Relaxed structures from a DFT study of Sr on Mg's site in MgZn3Se4 (P-43m)

They can include metastable forms and reference structures, such as a clean host or a free molecule. Learned potentials proposed many of the starting structures, and made any amorphous part.

A periodic cell (Mg5Se24SrZn18), relaxed in r2SCAN with forces of up to 0.16 eV/Å left:
48
Lattice="-5.7376 -5.7376 5.7376 -5.7376 5.7376 5.7376 -5.7376 0 -11.4751" pbc="T T T"
Se -10.036 -1.486 -7.168
Se -7.174 1.435 -7.248
Mg -5.711 -0.001 -5.777
Zn -8.536 -2.814 -5.722
Zn -8.55 2.812 -5.749
Se -7.146 -1.422 -4.258
Se -9.994 1.466 -4.271
Se -9.796 -4.063 -4.054
Se -13.108 4.054 -4.093
Zn -14.292 -0.032 -2.911
Zn -8.596 0 -2.876
Zn -2.932 0.002 -2.945
Zn -5.739 2.866 -2.882
Zn -11.46 -2.792 -2.811
Zn -11.471 2.787 -2.808
Se -4.251 -1.476 -1.481
Se -7.208 1.484 -1.486
Se -9.993 4.249 -1.48
Se -7.172 -4.239 -1.418
Se -9.999 -1.397 -1.425
Se -12.96 1.419 -1.421
Mg -5.729 0.011 -0.063
Zn -8.602 -2.832 -0.005
Zn -8.606 2.862 -0.003
Mg -11.482 0.005 0.06
Se -10.036 -4.238 1.409
Se -7.21 -1.396 1.418
Se -4.245 1.423 1.416
Se -12.96 -1.477 1.481
Se -10.003 1.483 1.478
Se -7.22 4.25 1.472
Zn -5.749 -2.794 2.801
Zn -5.735 2.797 2.8
Zn -14.282 0.004 2.938
Zn -8.612 0.001 2.868
Zn -2.916 -0.037 2.903
Zn -11.469 2.866 2.875
Se -7.409 -4.069 4.044
Se -4.109 4.071 4.093
Se -10.061 -1.421 4.252
Se -7.212 1.468 4.263
Sr -5.746 -5.69 5.746
Zn -8.667 -2.814 5.709
Mg -5.737 0.02 5.735
Zn -8.662 2.805 5.74
Mg -11.501 -0.004 5.77
Se -7.175 -1.486 7.161
Se -10.039 1.431 7.24

A periodic cell (Mg5Se24SrZn18, charge +2), relaxed in r2SCAN with forces of up to 0.23 eV/Å left:
48
Lattice="-5.7376 -5.7376 5.7376 -5.7376 5.7376 5.7376 -5.7376 0 -11.4751" pbc="T T T"
Se -7.316 -1.436 -9.871
Se -7.285 1.473 -7.167
Se -10.05 -1.521 -7.105
Zn -8.495 -2.963 -5.829
Mg -5.77 -0.043 -5.756
Mg -11.42 0.035 -5.684
Zn -8.307 2.852 -5.429
Se -7.248 -1.504 -4.282
Se -9.965 1.556 -4.265
Zn -5.722 -2.838 -2.885
Zn -8.59 0.032 -2.912
Zn -3.03 0.198 -2.86
Zn -14.124 0.339 -2.87
Zn -11.342 3.076 -2.918
Zn -5.63 2.793 -2.696
Zn -11.845 -2.518 -2.515
Se -7.219 -4.209 -1.509
Se -9.966 -1.48 -1.515
Se -4.216 -1.48 -1.46
Se -12.639 1.634 -1.506
Se -9.909 4.416 -1.51
Se -7.219 1.451 -1.425
Se -15.03 -0.87 -0.861
Zn -8.673 2.903 -0.065
Zn -8.613 -2.878 0.01
Mg -5.743 -0.075 -0.037
Mg -11.363 0.029 0.005
Se -15.513 0.817 0.81
Se -10.087 -4.24 1.414
Se -7.251 -1.44 1.476
Se -4.299 1.429 1.479
Se -9.963 1.523 1.49
Se -7.269 4.322 1.493
Se -12.622 -1.479 1.623
Zn -6.303 2.287 2.332
Zn -14.174 -0.021 2.76
Zn -5.842 -2.796 2.942
Zn -8.683 -0.032 2.883
Zn -3.003 -0.041 2.98
Se -7.339 -4.133 4.292
Se -10.014 -1.427 4.363
Se -7.284 1.472 4.376
Sr -6.433 4.576 4.576
Mg -11.532 0.042 5.719
Zn -8.671 -2.804 5.808
Zn -8.793 2.882 6.005
Se -7.276 -1.367 7.245
Se -10.142 1.441 7.342

A periodic cell (Mg5Se24SrZn18, charge -2), relaxed in r2SCAN with forces of up to 0.21 eV/Å left:
48
Lattice="-5.7376 -5.7376 5.7376 -5.7376 5.7376 5.7376 -5.7376 0 -11.4751" pbc="T T T"
Zn -8.351 -0.011 -8.693
Se -9.727 -1.354 -7.326
Se -7.101 1.454 -7.214
Mg -5.722 -0.099 -5.756
Zn -8.651 -2.83 -5.691
Zn -8.638 2.701 -5.739
Se -10.101 -4.284 -4.32
Se -10.074 1.271 -4.349
Se -7.148 -1.541 -4.221
Se -12.924 3.993 -4.214
Se -13.1 -1.28 -3.923
Zn -11.481 -2.822 -2.906
Zn -8.589 -0.048 -2.94
Zn -5.8 2.871 -2.923
Zn -11.428 2.676 -2.843
Zn -14.498 0.047 -2.566
Se -7.182 1.379 -1.55
Se -7.26 -4.311 -1.476
Se -4.121 -1.549 -1.479
Se -10.019 -1.429 -1.508
Se -9.991 4.162 -1.487
Se -12.959 1.465 -1.324
Sr -0.742 0.116 -0.605
Zn -8.673 -2.867 -0.08
Mg -5.65 -0.093 -0.132
Mg -11.525 -0.094 0.037
Zn -8.586 2.704 -0.033
Se -10.128 -4.197 1.346
Se -7.246 -1.428 1.322
Se -4.168 1.349 1.383
Se -7.212 3.996 1.431
Se -13.064 -1.519 1.451
Se -10.042 1.372 1.47
Zn -8.055 -5.056 2.636
Zn -5.743 -2.763 2.713
Zn -14.453 0.02 2.812
Zn -5.721 2.655 2.807
Zn -8.614 -0.08 2.872
Zn -11.39 2.821 2.958
Se -10.171 -1.407 4.249
Se -7.192 1.301 4.292
Se -4.316 4.041 4.285
Se -6.723 -2.77 4.852
Mg -5.835 -0.403 5.663
Mg -11.65 -0.069 5.836
Zn -8.659 2.697 5.769
Zn -8.82 -2.572 5.926
Se -10.096 1.369 7.278

A periodic cell (Mg5Se24SrZn18, charge -3, atomic moments summing to 0.5 μB), relaxed in r2SCAN:
48
Lattice="-5.7376 -5.7376 5.7376 -5.7376 5.7376 5.7376 -5.7376 0 -11.4751" pbc="T T T"
Zn -8.333 0.009 -8.638
Se -9.595 -1.297 -7.176
Se -7.068 1.539 -7.218
Mg -5.763 -0.073 -5.762
Zn -8.657 2.76 -5.765
Zn -8.565 -2.797 -5.654
Se -10.068 -4.249 -4.332
Se -10.055 1.326 -4.333
Se -7.088 -1.522 -4.16
Se -12.844 4.104 -4.246
Se -13.039 -1.292 -4.003
Zn -2.547 0.324 -3.024
Zn -11.445 -2.775 -2.932
Zn -8.56 -0.011 -2.938
Zn -5.778 2.887 -2.866
Zn -11.438 2.714 -2.847
Zn -14.452 0.071 -2.666
Se -7.311 -4.333 -1.471
Se -4.131 -1.562 -1.508
Se -10.014 -1.394 -1.52
Se -7.16 1.384 -1.504
Se -10 4.18 -1.469
Se -12.932 1.462 -1.332
Zn -8.713 -2.864 -0.072
Mg -5.628 -0.125 -0.082
Mg -11.518 -0.086 0.038
Zn -8.61 2.699 -0.021
Se -7.301 -1.429 1.289
Se -10.136 -4.231 1.39
Se -4.125 1.367 1.371
Se -7.215 3.993 1.43
Se -13.053 -1.514 1.463
Se -10.056 1.378 1.483
Zn -6.664 -3.641 2.385
Zn -14.461 0.018 2.806
Zn -5.686 2.665 2.811
Zn -8.607 -0.092 2.884
Zn -11.416 2.769 3.017
Se -10.213 -1.344 4.299
Se -7.169 1.344 4.274
Se -4.324 4.126 4.262
Se -6.685 -2.665 4.617
Sr -6.412 -5.464 5.16
Mg -5.782 -0.369 5.605
Zn -8.719 -2.629 5.804
Zn -8.583 2.756 5.783
Mg -11.663 0.068 5.964
Se -10.008 1.473 7.284

A periodic cell (Mg5Se24SrZn18, charge -1, atomic moments summing to 0.6 μB), relaxed in r2SCAN with forces of up to 0.22 eV/Å left:
48
Lattice="-5.7376 -5.7376 5.7376 -5.7376 5.7376 5.7376 -5.7376 0 -11.4751" pbc="T T T"
Se -7.169 1.431 -7.262
Se -10.02 -1.476 -7.187
Mg -5.71 0.001 -5.797
Sr -11.496 -5.651 -5.708
Zn -8.552 -2.811 -5.726
Zn -8.53 2.804 -5.741
Se -7.142 -1.417 -4.266
Se -9.983 1.429 -4.275
Se -9.774 -4.051 -4.034
Zn -2.949 0.007 -2.969
Zn -14.334 -0.017 -2.861
Zn -8.593 -0.007 -2.876
Zn -11.463 -2.793 -2.814
Zn -11.449 2.765 -2.818
Se -4.259 -1.482 -1.496
Se -7.204 1.474 -1.491
Se -9.985 4.25 -1.489
Se -7.158 -4.198 -1.382
Se -9.998 -1.386 -1.417
Se -12.959 1.433 -1.402
Mg -5.716 0.013 -0.065
Zn -8.606 -2.802 0.012
Zn -8.611 2.858 -0.018
Mg -11.498 0.003 0.07
Se -10.051 -4.222 1.395
Se -7.202 -1.384 1.428
Se -4.24 1.429 1.404
Se -12.954 -1.471 1.509
Se -10.005 1.477 1.477
Se -7.244 4.25 1.457
Zn -5.746 -2.796 2.816
Zn -2.868 -0.052 2.845
Zn -5.749 2.79 2.79
Zn -11.474 -2.862 2.861
Zn -8.623 -0.009 2.869
Zn -11.469 2.869 2.866
Zn -14.248 0.03 2.96
Se -7.433 -4.061 4.025
Se -4.142 4.058 4.125
Se -7.21 1.417 4.245
Se -10.065 -1.417 4.266
Zn -8.65 -2.806 5.721
Mg -5.742 -0.006 5.741
Zn -8.654 2.765 5.701
Mg -11.507 0.001 5.787
Se -7.2 -1.464 7.195
Se -10.05 1.446 7.242
Se -7.347 3.994 7.342

A periodic cell (Mg5Se24SrZn18, charge +1, atomic moments summing to 0.7 μB), relaxed in r2SCAN with forces of up to 0.13 eV/Å left:
48
Lattice="-5.7376 -5.7376 5.7376 -5.7376 5.7376 5.7376 -5.7376 0 -11.4751" pbc="T T T"
Zn -8.61 -0.02 -8.574
Se -9.744 3.993 -7.403
Se -10.013 -1.476 -7.169
Se -7.146 1.405 -7.216
Zn -8.575 -2.853 -5.686
Mg -5.719 -0.052 -5.735
Mg -11.466 0.028 -5.736
Zn -8.511 2.753 -5.686
Se -12.909 -1.489 -4.294
Se -9.917 -4.198 -4.162
Se -7.189 -1.452 -4.234
Se -10.006 1.459 -4.241
Se -13.043 4.119 -4.13
Zn -5.744 -2.876 -2.853
Zn -14.269 0.008 -2.888
Zn -8.604 -0.003 -2.851
Zn -2.969 -0.034 -2.939
Zn -5.761 2.877 -2.853
Zn -11.454 -2.862 -2.831
Zn -11.467 2.82 -2.794
Se -4.255 -1.489 -1.455
Se -7.22 1.482 -1.463
Se -9.983 4.247 -1.456
Se -7.214 -4.242 -1.439
Se -10.018 -1.435 -1.447
Se -12.952 1.438 -1.412
Mg -5.738 0.008 -0.054
Zn -8.624 -2.844 -0.008
Zn -8.605 2.863 0.019
Mg -11.477 -0.01 0.052
Se -10.059 -4.227 1.435
Se -7.244 -1.392 1.426
Se -4.245 1.414 1.43
Se -12.96 -1.479 1.49
Se -10.014 1.488 1.483
Se -7.208 4.256 1.51
Zn -5.712 -2.746 2.793
Zn -5.736 2.779 2.827
Zn -14.325 -0.004 2.916
Zn -8.635 0.023 2.882
Se -7.542 -3.923 3.962
Se -10.092 -1.391 4.265
Se -7.217 1.47 4.28
Zn -8.723 -2.758 5.775
Mg -11.537 0.028 5.778
Zn -8.641 2.816 5.777
Se -10.043 1.437 7.261
Sr -11.563 0.025 11.188

A periodic cell (Mg5Se24SrZn18, charge +3, atomic moments summing to 0.7 μB), relaxed in r2SCAN with forces of up to 0.14 eV/Å left:
48
Lattice="-5.7376 -5.7376 5.7376 -5.7376 5.7376 5.7376 -5.7376 0 -11.4751" pbc="T T T"
Se -7.289 -1.431 -9.875
Se -7.296 1.481 -7.17
Se -10.066 -1.505 -7.133
Zn -8.509 -2.89 -5.872
Mg -5.775 -0.028 -5.752
Mg -11.439 0.033 -5.69
Zn -8.327 2.827 -5.423
Se -7.259 -1.505 -4.288
Se -9.979 1.538 -4.261
Zn -5.738 -2.854 -2.896
Zn -8.589 0.032 -2.905
Zn -3.033 0.191 -2.868
Zn -14.137 0.344 -2.896
Zn -11.338 3.054 -2.918
Zn -5.644 2.794 -2.71
Zn -11.842 -2.526 -2.528
Se -7.232 -4.217 -1.513
Se -9.965 -1.489 -1.524
Se -4.222 -1.48 -1.474
Se -12.659 1.628 -1.496
Se -9.927 4.392 -1.495
Se -7.218 1.452 -1.434
Se -15.035 -0.852 -0.855
Zn -8.662 2.888 -0.061
Zn -8.611 -2.873 0.011
Mg -5.741 -0.073 -0.044
Mg -11.334 0.036 0.002
Se -15.483 0.801 0.786
Se -10.079 -4.232 1.415
Se -7.254 -1.435 1.466
Se -4.295 1.432 1.471
Se -9.959 1.525 1.496
Se -7.272 4.324 1.487
Se -12.64 -1.473 1.599
Zn -6.313 2.273 2.312
Zn -14.186 -0.062 2.817
Zn -5.851 -2.791 2.921
Zn -8.684 -0.041 2.876
Zn -2.993 -0.03 2.961
Se -7.312 -4.134 4.305
Se -10.019 -1.434 4.345
Se -7.294 1.47 4.365
Sr -6.459 4.546 4.547
Mg -11.527 0.037 5.715
Zn -8.674 -2.81 5.798
Zn -8.797 2.879 5.966
Se -7.288 -1.371 7.244
Se -10.141 1.459 7.329

A periodic cell (Mg5Se24SrZn18, charge +1, atomic moments summing to 0.7 μB), relaxed in r2SCAN with forces of up to 0.14 eV/Å left:
48
Lattice="-5.7376 -5.7376 5.7376 -5.7376 5.7376 5.7376 -5.7376 0 -11.4751" pbc="T T T"
Se -7.167 1.434 -7.24
Mg -5.705 -0.011 -5.771
Sr -11.471 -5.635 -5.72
Zn -8.524 -2.799 -5.749
Zn -8.559 2.808 -5.748
Se -9.994 1.463 -4.269
Se -7.151 -1.426 -4.247
Se -13.1 4.068 -4.105
Se -9.747 -4.03 -4.019
Zn -8.595 0.003 -2.875
Zn -2.939 -0.024 -2.95
Zn -5.739 2.86 -2.879
Zn -11.471 -2.789 -2.801
Zn -11.467 2.789 -2.816
Se -4.253 -1.485 -1.482
Se -7.21 1.483 -1.483
Se -9.995 4.242 -1.481
Se -7.176 -4.238 -1.428
Se -9.991 -1.402 -1.426
Se -12.959 1.419 -1.425
Mg -5.733 0.002 -0.064
Zn -8.602 -2.839 -0.005
Zn -8.605 2.858 -0.005
Mg -11.478 0.002 0.06
Se -10.034 -4.237 1.416
Se -7.217 -1.406 1.423
Se -4.251 1.42 1.42
Se -12.957 -1.489 1.475
Se -9.999 1.481 1.476
Se -7.221 4.243 1.474
Zn -5.74 -2.798 2.797
Zn -5.744 2.795 2.805
Zn -14.269 -0.034 2.941
Zn -8.613 0 2.867
Zn -2.9 -0.014 2.893
Zn -11.466 2.86 2.871
Se -7.441 -4.052 4.027
Se -4.119 4.079 4.102
Se -10.057 -1.427 4.245
Se -4.294 -1.483 4.295
Se -7.215 1.463 4.259
Zn -8.68 -2.809 5.732
Mg -5.739 0.025 5.736
Zn -8.655 2.803 5.736
Mg -11.51 -0.016 5.763
Se -7.183 -1.486 7.173
Se -10.047 1.431 7.228
Zn -8.574 -0.012 8.572

A periodic cell (Mg11Se48SrZn36), relaxed in r2SCAN:
96
Lattice="5.7376 11.4751 5.7376 5.7376 5.7376 -11.4751 -5.7376 11.4751 -5.7376" pbc="T T T"
Zn 2.929 17.214 -14.279
Se 1.468 15.741 -12.943
Sr 5.74 5.763 -11.461
Mg 0.01 11.488 -11.463
Zn 2.867 14.342 -11.475
Mg 0 17.213 -11.474
Zn 2.883 20.101 -11.463
Se 4.271 10 -10.008
Se 1.474 12.946 -10.003
Se -1.473 15.742 -10.006
Se 4.271 15.739 -10.01
Se 1.472 18.689 -10.014
Se 7.168 18.703 -10.041
Se 4.265 21.507 -9.996
Se 7.204 24.439 -10.005
Zn 2.869 11.467 -8.613
Zn -0.006 14.337 -8.61
Zn 5.73 14.335 -8.607
Zn 2.871 17.211 -8.62
Zn 5.726 20.093 -8.615
Zn 2.848 22.94 -8.59
Zn 5.757 8.678 -8.54
Zn 5.72 25.762 -8.544
Se 4.276 7.21 -7.209
Se 1.47 10.003 -7.212
Se 7.22 10.065 -7.15
Se -1.471 12.942 -7.204
Se 4.262 12.938 -7.208
Se 1.477 15.732 -7.228
Se 7.208 15.733 -7.212
Se 4.28 18.674 -7.221
Se 1.46 21.467 -7.2
Se 7.172 21.527 -7.23
Se 4.238 24.386 -7.157
Mg 0.029 17.219 -5.779
Zn 2.89 20.079 -5.756
Zn 8.552 20.138 -5.757
Mg 0.012 5.757 -5.729
Zn 2.868 8.601 -5.745
Mg 0.002 11.472 -5.736
Mg 5.697 11.48 -5.709
Zn 2.864 14.339 -5.741
Zn 8.542 14.278 -5.728
Zn -2.797 14.409 -5.724
Mg 5.743 17.206 -5.744
Se 1.473 7.212 -4.266
Se -1.473 10.004 -4.271
Se 4.248 9.995 -4.26
Se 1.464 12.948 -4.266
Se 4.277 15.73 -4.278
Se -1.411 15.802 -4.259
Se 1.502 18.653 -4.321
Se 7.224 18.673 -4.281
Se 4.316 21.46 -4.302
Se 7.153 12.911 -4.237
Se -4.069 13.143 -4.073
Se 9.824 15.565 -4.093
Zn 2.861 5.731 -2.871
Zn -0.004 8.605 -2.875
Zn 5.733 8.601 -2.874
Zn 2.856 11.472 -2.864
Zn 0.02 14.366 -2.858
Zn -2.859 17.22 -2.865
Zn 2.886 17.207 -2.89
Zn 0.015 20.025 -2.933
Zn 5.756 20.069 -2.883
Zn 2.922 22.937 -2.922
Zn 5.719 14.338 -2.849
Zn 8.557 17.2 -2.81
Se 1.641 21.31 -1.645
Se 1.47 4.261 -1.47
Se -1.47 7.206 -1.47
Se 4.266 7.201 -1.477
Se 1.463 9.999 -1.47
Se 4.254 12.938 -1.456
Se 1.484 15.771 -1.472
Se -1.463 18.696 -1.469
Se 4.317 18.65 -1.497
Se -1.424 12.968 -1.432
Se 7.17 15.726 -1.422
Mg 0.002 5.735 -0.002
Zn 2.867 8.599 -0.009
Mg 0.004 11.463 0.003
Mg 5.735 11.47 0.004
Zn 8.591 14.336 0.017
Zn 2.861 14.357 -0.006
Mg 0.003 17.224 0.001
Zn 2.924 20.024 -0.017
Se 4.249 15.791 1.431
Se 1.47 7.203 1.468
Se 4.265 9.996 1.465
Se 7.197 12.937 1.48
Zn 2.81 11.47 2.805
Zn 5.724 14.403 2.807
Zn 2.862 17.222 2.861
Se 4.083 13.124 4.077

A periodic cell (Mg11Se48SrZn36, charge +2), relaxed in r2SCAN:
96
Lattice="5.7376 11.4751 5.7376 5.7376 5.7376 -11.4751 -5.7376 11.4751 -5.7376" pbc="T T T"
Zn 2.866 11.501 -14.309
Zn -0.022 14.309 -14.267
Se 1.528 15.724 -12.985
Se 4.193 24.397 -12.906
Zn 2.951 14.349 -11.501
Mg 0.095 17.195 -11.498
Zn 2.885 20.03 -11.475
Mg -0.035 11.475 -11.426
Se 4.23 10.029 -10.064
Se 1.534 12.948 -10.075
Se 7.062 18.772 -10.11
Se 4.227 21.527 -10.056
Se -1.396 15.754 -10.041
Se 4.313 15.762 -10.008
Se 1.5 18.674 -9.995
Se 7.216 24.46 -9.988
Zn 0.205 14.466 -8.717
Zn 0.01 8.639 -8.566
Zn 2.878 11.533 -8.608
Zn -2.604 11.752 -8.629
Zn 5.767 14.372 -8.608
Zn 2.959 17.267 -8.603
Zn 8.398 17.491 -8.624
Zn 0.005 20.04 -8.604
Zn 5.692 20.182 -8.617
Zn 2.864 22.921 -8.563
Zn 5.343 8.869 -8.334
Se -1.135 13.075 -7.262
Se 9.915 18.831 -7.27
Se 4.238 7.127 -7.169
Se 7.186 9.936 -7.243
Se 1.541 9.991 -7.217
Se 4.317 12.953 -7.212
Se 1.615 15.769 -7.221
Se 7.256 15.772 -7.179
Se 4.304 18.743 -7.187
Se 1.446 21.46 -7.195
Se 7.157 21.536 -7.205
Se 4.236 24.391 -7.157
Se -3.606 10.579 -6.631
Zn -2.761 14.21 -5.869
Mg 5.704 11.417 -5.751
Mg 0.02 17.076 -5.794
Zn 8.502 20.093 -5.751
Zn 2.875 2.89 -5.708
Mg -0.032 5.77 -5.723
Zn 2.846 8.563 -5.689
Mg 0.117 11.464 -5.732
Zn 2.928 14.333 -5.71
Mg 5.727 17.23 -5.721
Zn 2.873 20.128 -5.75
Zn -2.607 8.565 -5.464
Zn 8.387 14.305 -5.481
Se -4.066 12.252 -4.953
Se 4.272 9.961 -4.257
Se -1.508 15.667 -4.294
Se 1.504 18.594 -4.319
Se 1.526 7.119 -4.24
Se 7.07 12.838 -4.17
Se 1.534 12.948 -4.24
Se 4.295 15.752 -4.232
Se 7.173 18.697 -4.245
Se 4.227 21.483 -4.201
Se -1.144 9.933 -4.134
Se 9.9 15.655 -4.116
Zn -0.441 19.515 -3.398
Zn -2.772 11.326 -2.991
Zn -0.013 2.948 -2.889
Zn 2.946 5.677 -2.861
Zn 0.002 14.313 -2.885
Zn 2.931 11.474 -2.848
Zn 5.696 14.352 -2.772
Zn 2.89 17.168 -2.81
Zn 8.513 17.198 -2.85
Zn 0.195 8.489 -2.739
Se -1.536 12.92 -1.566
Se 1.53 4.219 -1.461
Se 1.444 15.736 -1.474
Se 4.237 18.73 -1.458
Se -1.407 7.168 -1.447
Se 4.308 7.169 -1.433
Se 1.558 10.014 -1.415
Se 4.27 12.929 -1.386
Se 7.167 15.744 -1.408
Mg -0.051 11.463 -0.092
Mg 0.071 5.701 -0.01
Zn 2.886 8.572 -0.007
Mg 5.799 11.481 0.038
Zn 2.873 14.382 0.008
Mg 0.046 17.227 0.007
Se 1.486 7.209 1.477
Se 4.247 10.054 1.52
Se 7.228 12.97 1.524
Se 4.235 15.792 1.465
Zn 2.812 5.659 2.81
Sr 4.964 10.341 4.622

A periodic cell (Mg5Se24SrZn18, charge +2), relaxed in HSE06 with forces of up to 0.15 eV/Å left:
48
Lattice="-5.7376 -5.7376 5.7376 -5.7376 5.7376 5.7376 -5.7376 0 -11.4751" pbc="T T T"
Se -7.311 -1.436 -9.882
Se -7.283 1.467 -7.17
Se -10.053 -1.523 -7.1
Zn -8.498 -2.966 -5.826
Mg -5.773 -0.044 -5.761
Mg -11.418 0.036 -5.686
Zn -8.313 2.855 -5.44
Se -7.244 -1.501 -4.285
Se -9.965 1.551 -4.273
Zn -5.727 -2.838 -2.88
Zn -8.589 0.034 -2.913
Zn -3.036 0.211 -2.865
Zn -14.126 0.33 -2.859
Zn -11.338 3.073 -2.924
Zn -5.629 2.799 -2.698
Zn -11.84 -2.528 -2.53
Se -7.217 -4.217 -1.501
Se -9.966 -1.477 -1.517
Se -4.209 -1.481 -1.459
Se -12.634 1.629 -1.501
Se -9.908 4.42 -1.508
Se -7.211 1.447 -1.423
Se -15.052 -0.852 -0.836
Zn -8.667 2.905 -0.068
Zn -8.608 -2.871 0.008
Mg -5.738 -0.077 -0.041
Mg -11.358 0.029 0.005
Se -15.532 0.815 0.809
Se -10.094 -4.235 1.4
Se -7.245 -1.43 1.476
Se -4.295 1.419 1.471
Se -9.964 1.524 1.489
Se -7.271 4.329 1.5
Se -12.623 -1.474 1.612
Zn -6.297 2.288 2.331
Zn -14.176 -0.017 2.757
Zn -5.846 -2.799 2.947
Zn -8.678 -0.024 2.889
Zn -2.999 -0.046 2.977
Se -7.33 -4.148 4.302
Se -10.012 -1.421 4.367
Se -7.277 1.481 4.384
Sr -6.445 4.582 4.585
Mg -11.535 0.038 5.723
Zn -8.664 -2.81 5.808
Zn -8.802 2.872 6.013
Se -7.272 -1.361 7.236
Se -10.15 1.425 7.349

A periodic cell (Mg5Se24SrZn18, charge +1, net moment 1 μB), relaxed in HSE06:
48
Lattice="-5.7376 -5.7376 5.7376 -5.7376 5.7376 5.7376 -5.7376 0 -11.4751" pbc="T T T"
Zn -8.603 -0.028 -8.569
Se -9.779 4.022 -7.383
Se -10.019 -1.472 -7.159
Se -7.143 1.405 -7.206
Zn -8.57 -2.848 -5.687
Mg -11.464 0.027 -5.73
Mg -5.709 -0.048 -5.733
Zn -8.52 2.768 -5.692
Se -12.902 -1.49 -4.3
Se -10.003 1.454 -4.25
Se -9.93 -4.205 -4.181
Se -7.18 -1.441 -4.238
Se -13.022 4.136 -4.149
Zn -5.752 -2.878 -2.853
Zn -2.975 -0.063 -2.943
Zn -14.267 0 -2.884
Zn -8.607 -0.002 -2.853
Zn -11.452 -2.862 -2.83
Zn -11.458 2.821 -2.805
Zn -5.769 2.885 -2.849
Se -7.21 1.47 -1.459
Se -7.209 -4.254 -1.435
Se -4.264 -1.496 -1.444
Se -10.026 -1.428 -1.442
Se -12.946 1.44 -1.414
Se -9.983 4.247 -1.449
Zn -8.62 -2.84 -0.023
Mg -5.74 0 -0.049
Zn -8.607 2.849 0.016
Mg -11.482 -0.006 0.051
Se -10.042 -4.22 1.448
Se -7.241 -1.405 1.435
Se -4.25 1.405 1.433
Se -12.958 -1.471 1.486
Se -10.023 1.482 1.483
Se -7.203 4.248 1.499
Zn -5.69 -2.745 2.79
Zn -5.737 2.777 2.832
Zn -14.333 0 2.91
Zn -8.631 0.032 2.88
Se -7.558 -3.919 3.949
Se -10.088 -1.388 4.267
Se -7.211 1.461 4.288
Sr -5.843 -5.692 5.44
Zn -8.734 -2.747 5.791
Mg -11.537 0.024 5.779
Zn -8.633 2.815 5.783
Se -10.04 1.425 7.255

A periodic cell (Mg5Se24SrZn18), relaxed in HSE06:
48
Lattice="-5.7376 -5.7376 5.7376 -5.7376 5.7376 5.7376 -5.7376 0 -11.4751" pbc="T T T"
Se -10.038 -1.481 -7.17
Se -7.17 1.429 -7.244
Mg -5.708 -0.003 -5.779
Zn -8.553 2.805 -5.75
Zn -8.539 -2.809 -5.723
Se -7.146 -1.414 -4.262
Se -10 1.461 -4.273
Se -9.806 -4.078 -4.069
Se -13.1 4.067 -4.103
Zn -5.732 -2.862 -2.862
Zn -14.297 -0.027 -2.906
Zn -8.596 0.006 -2.873
Zn -2.929 0.002 -2.944
Zn -11.46 -2.799 -2.813
Zn -11.472 2.789 -2.81
Se -4.249 -1.474 -1.477
Se -7.199 1.484 -1.486
Se -9.993 4.248 -1.477
Se -7.168 -4.241 -1.417
Se -10.004 -1.396 -1.426
Se -12.957 1.419 -1.416
Mg -5.728 0.009 -0.064
Zn -8.604 -2.833 -0.004
Zn -8.605 2.854 -0.005
Mg -11.481 0.005 0.062
Se -10.04 -4.24 1.41
Se -7.205 -1.396 1.418
Se -4.249 1.422 1.411
Se -12.962 -1.476 1.472
Se -10.01 1.484 1.479
Se -7.218 4.246 1.47
Zn -5.747 -2.8 2.804
Zn -5.734 2.795 2.805
Zn -11.476 -2.863 2.854
Zn -14.281 0.003 2.936
Zn -8.611 0.006 2.866
Zn -2.915 -0.03 2.9
Se -7.399 -4.08 4.059
Se -4.119 4.082 4.106
Se -10.061 -1.414 4.255
Se -7.207 1.463 4.264
Sr -5.746 -5.694 5.745
Zn -8.666 -2.81 5.712
Mg -5.737 0.019 5.735
Zn -8.659 2.801 5.74
Mg -11.504 -0.006 5.772
Se -7.174 -1.481 7.164
Se -10.041 1.426 7.235

A periodic cell (Mg5Se24SrZn18, charge +1, net moment 1 μB), relaxed in HSE06 with forces of up to 0.16 eV/Å left:
48
Lattice="-5.7376 -5.7376 5.7376 -5.7376 5.7376 5.7376 -5.7376 0 -11.4751" pbc="T T T"
Se -7.197 1.415 -7.256
Zn -8.481 -2.757 -5.807
Mg -5.704 0.013 -5.786
Zn -8.606 2.807 -5.784
Sr -11.325 -5.561 -5.56
Se -7.145 -1.406 -4.257
Se -10.017 1.451 -4.293
Se -9.619 -3.909 -3.883
Zn -8.601 0.033 -2.882
Zn -2.91 -0.023 -2.928
Zn -11.502 2.787 -2.865
Zn -5.737 2.855 -2.887
Zn -11.544 -2.742 -2.758
Se -7.196 -4.219 -1.45
Se -4.262 -1.48 -1.479
Se -12.975 1.402 -1.454
Se -7.205 1.477 -1.485
Se -10.031 4.224 -1.485
Se -9.994 -1.392 -1.423
Mg -5.739 -0.005 -0.058
Zn -8.619 -2.836 0.029
Zn -8.614 2.84 -0.007
Mg -11.499 0.013 0.052
Se -10.032 -4.264 1.423
Se -12.964 -1.504 1.438
Se -7.206 -1.42 1.431
Se -4.274 1.425 1.417
Se -7.232 4.242 1.449
Se -10.015 1.463 1.465
Zn -5.77 -2.857 2.806
Zn -5.763 2.804 2.807
Zn -8.617 -0.006 2.862
Zn -2.931 -0.047 2.853
Zn -11.442 2.877 2.858
Zn -14.245 -0.117 2.969
Se -7.332 -4.184 4.129
Se -4.207 4.138 4.147
Se -10.06 -1.438 4.243
Se -4.314 -1.5 4.288
Se -7.214 1.445 4.253
Zn -8.674 -2.858 5.685
Mg -11.513 -0.032 5.746
Mg -5.75 0.008 5.722
Zn -8.652 2.8 5.71
Se -7.197 -1.496 7.149
Se -10.055 1.424 7.196
Se -7.331 4.112 7.292
Zn -8.617 -0.047 8.55
